Computed values

Fe8Co (I4/mmm) by r²SCAN → magnetic moment 2.56 μB per atom
Sc2C3N6 (R32) by HSE06 → bulk modulus 98 GPa
B2NP (P-4m2), neutral boron antisite on the phosphorus site, 64-atom cell, from the pure elements by r²SCAN-L (remark: doubtful: it includes the strain energy of another functional's geometry) → energy of formation 0.87 eV
BaIn3Bi (I4mm) by PBEsol → E_f -0.34 eV atom⁻¹
SrFeO6I (P312) by BLYP (remark: not the ground state; doubtful: it includes the strain energy of another functional's geometry) → E_f -1.04 eV atom⁻¹
(101)-oriented K2SCl4Br2 surface (I4/m), 5.7 Å film by HSEsol → calculated electronic band gap 3.02 eV
FeIn2Se4 (I-42m) by MS-B86bl (remark: doubtful: it includes the strain energy of another functional's geometry) → E_f -0.41 eV atom⁻¹
V8Mo3 (C2/m), (100) surface, 10.7 Å film by HSE06 → calculated electronic band gap 0.00 eV
(11-20)-oriented Sc2SbTe surface (R-3m), 8.2 Å film by TASK → calculated electronic band gap 0.00 eV
NbIrCu4 (F-43m), palladium substituting for copper, 1 in 16 by PBEsol → ΔE_sub 0.25 eV
MgZnO2 (Pmc21), neutral Mg interstitial, 32-atom cell, from the pure elements by r²SCAN → energy of formation 1.77 eV
NiGaF6 (R-3), (10-10) surface, 4.2 Å film by r²SCAN → E_surf 0.41 J/m²